DFT results

rutile GeO2 [P42/mnm], Rh on Ge's site, charge +1, spin 1, about D2h symmetry by PBEsol on HSE06 geometries → spin population summed over all Ge atoms 0.00 electrons, spin population summed over all O atoms 1.09 electrons, spin population summed over all Rh atoms 0.91 electrons